- tetragonal Li2PbGeTe4 (I-42m): rev-vdW-DF2 calculated band gap 0.45 eV